Calculated properties

Formula; Case; Method; Remark; Result
gaseous Ta(NMe2)3⁺; doublet, cation of: tris(dimethylamido)tantalum; ωB97X-D3(BJ); -; "net Hirshfeld charge on the Ta atom 0.69 e; Hirshfeld group charge per coordinated dimethylamide 0.10 e; Hirshfeld spin on Ta 0.96; Hirshfeld spin population on each NMe2 ligand 0.01"
fluorinated silicate glass (SiOF) containing 7 at.% F (Si36F8O68 cell); one He atom, bottleneck in one amorphous cell, ringed by 9 Si and 9 O atoms, centred 1.73 Å from the closest atom of the unperturbed matrix, shortest contact d(He–F) = 2.23 Å, at the TS; r2SCAN+rVV10; the glass is a bond-switching model; "highest harmonic vibrational wavenumber of the guest in the rigid glass 410 cm⁻¹; ω_harm of the guest (2nd highest mode, fixed host) 250 cm⁻¹"
free film of polar orthorhombic (Pmn21) HfO2; bare, from bulk and surface energies alone; one-shot HSE06 on r2SCAN+rVV10 orbitals and geometries; "the same calculation in r2SCAN+rVV10 missed its lab check; rough under about 2 nm"; thickness below which it is more stable than the monoclinic (P21/c) phase (at that phase's density) 1.0 nm
a-InGaZnO (In:Ga:Zn = 1:2:1); "Ga atom (bonded to 5 O; to 4 O without the defect; 3.77 Å from the defect) at interstitial H (charge -1; as H on metal; nearest metals Ga at 1.6 Å, Zn at 2.1 Å, Ga at 2.7 Å, Ga at 3.1 Å and Ga at 3.2 Å)"; HSE06 on r2SCAN geometries; "such values missed their lab check; a learned potential made the glass; usually not the lowest form at this charge; includes a lasting rearrangement of the glass"; ⁷¹Ga QCC (C_Q) 14.6 MHz
uncovered (110) face of tungsten; C atom (bonded to 3 H and C) of intact adsorbed BuOH, adsorbed at an areal density of 0.88/nm²; PBEsol ΔSCF on r2SCAN+rVV10 geometries; "its lab check passed, but had no case like this; the hole is probably overscreened in this small cell"; BE(C 1s) relative to the Fermi edge with single-line experimental calibration 284.73 eV
zincblende GeSi; interstitial Al atom (Al_i), ordered approximant, net defect charge +1 e; DFT (r2SCAN); -; "d(Al–Si) for the 4 closest Si atoms 2.50 Å; force constant k of the Al–Si stretch (4 nearest Si atoms) 4.7 eV/Å²; d(Al–Ge) for the 6 closest Ge atoms 2.84 Å; force constant k of the Al–Ge stretch (6 nearest Ge atoms) 1.8 eV/Å²"
free-standing wurtzite (P6_3mc) AlN(0001) slab with 4 cation layers; 2×2 cell, with 1 × (N³⁻ added on the positive face and N³⁻ taken off on the negative face) per 33 Å² cell; r2SCAN+rVV10; not checked against measurements; "average metal–nitrogen bond distance for N bonded to 3 cations at the negatively poled surface 1.79 Å; mean atoms-in-molecules (AIM) charge per N atom bonded to 3 cations at the negative (P−) polar face -2.31 e"
amorphous TiO2 with 4.1 OH/nm²; "reaction C6H6N* + H* → aniline at a full inhibitor layer of aniline (bound by aniline + OH* → C6H6N* + H2O; 2.7 per nm²), surface cell area 1.46 nm²"; transition-state theory on optB88-vdW//r2SCAN+rVV10; "r2SCAN+rVV10 missed its lab check on layers' densities and losses; one patch of a glass that a learned potential made; the loss may only thin the layer"; "log10 of the net rate per site in s⁻¹ at 150 °C, ignoring competing reactions 2.2; log10 of the net rate per site in s⁻¹ at 250 °C, ignoring competing reactions 5.2; log10 of the net rate per site in s⁻¹ at 350 °C, ignoring competing reactions 7.3; log10 of the net rate per site in s⁻¹ at 450 °C, ignoring competing reactions 8.7"